[PBEsol] Co3 Ni1 Si4(001) slab (#4), 8.9 Å slab: density of states within about 0.2 eV of the Fermi level = 0.500 states/eV per atom
[PBE] D019 yttrium trialuminide(0001) slab, 9.1 Å slab: density of states within about 0.2 eV of the Fermi level = 0.682 states/eV per atom
[LDA] Pt1 Zn1 Zr4(100) slab (#12), 16.1 Å slab (remark: doubtful: the cell's symmetry or starting geometry may have kept it from a lower structure): density of states within about 0.2 eV of the Fermi level = 1.090 states/eV per atom
[vdW-DF-C09] In1 Y2(11-20) slab (#194), 10.6 Å slab: density of states within about 0.2 eV of the Fermi level = 1.169 states/eV per atom
[PBEsol] cobalt, (111)-oriented film, t ≈ 8 Å, outermost Co atoms replaced with Fe: density of states within about 0.2 eV of the Fermi level = 1.223 states/eV per atom, spin polarisation near the Fermi level = -54.10 %, largest spin moment on one atom = 2.418 μB
[PBEsol] 1H-CaAlSi(11-20) slab (#187), 6.3 Å slab: density of states within about 0.2 eV of the Fermi level = 0.531 states/eV per atom
[PBE] Ir1 Mn1(110) slab (#123), 3.7 Å slab: density of states within about 0.2 eV of the Fermi level = 1.453 states/eV per atom, spin polarisation near the Fermi level = 34.27 %, largest spin moment on one atom = 3.537 μB
[r²SCAN] Si4 Ti1 V1(010) slab (#11), 5.3 Å slab: density of states within about 0.2 eV of the Fermi level = 0.544 states/eV per atom
[LDA] Ge1 Pd1 Pt1 Si1(010) slab (#11), 3.6 Å slab: density of states within about 0.2 eV of the Fermi level = 0.659 states/eV per atom
[revPBE] Ir1 Si2 Ta1(110) slab (#31), 10.0 Å slab: density of states within about 0.2 eV of the Fermi level = 0.460 states/eV per atom
[PBE] Fe, (111) film, about 8 Å thick, with Mn for the outermost Fe (remark: doubtful): density of states within about 0.2 eV of the Fermi level = 1.201 states/eV per atom
[PBEsol] Co2 Cr1 (#139): density of states within about 0.2 eV of the Fermi level = 1.473 states/eV per atom, mean Fermi velocity = 2.644 10⁵ m/s